{"formula": "argutite (GeO2)", "case": "Ni-on-Ge substitution (Ni_{Ge})", "xc": "r²SCAN", "N_unpaired (q = 0)": 0.0, "N_unpaired (q = -1)": 1, "N_unpaired (q = -2)": 2, "Ni site-projected magnetic moment inside the PAW augmentation sphere, defect charge -1 [μB]": 0.87, "Ni site-projected magnetic moment inside the PAW augmentation sphere, defect charge -2 [μB]": 1.66}
{"formula": "zinc-blende BP", "sg": "F-43m", "case": "Rh on B's site", "xc": "r²SCAN", "remark": "the spin is unsure", "N_unpaired (q = +2)": 0.0, "N_unpaired (q = +1)": 1, "N_unpaired (q = 0)": 0.0, "N_unpaired (q = -1)": 1, "Rh site-projected magnetic moment inside the PAW augmentation sphere, defect charge +1 [μB]": 0.29, "Rh site-projected magnetic moment inside the PAW augmentation sphere, defect charge -1 [μB]": 0.26}
{"formula": "monoclinic Al7BN8", "sg": "Cm, no. 8", "case": "Nb-on-B substitution (Nb_{B}), ordered alloy", "xc": "r²SCAN", "remark": "the spin is unsure", "N_unpaired (q = +2)": 0.0, "N_unpaired (q = +1)": 1, "N_unpaired (q = 0)": 2, "N_unpaired (q = -1)": 3, "Nb site-projected magnetic moment inside the PAW augmentation sphere, defect charge +1 [μB]": 0.71, "Nb site-projected magnetic moment inside the PAW augmentation sphere, defect charge 0 [μB]": 1.36}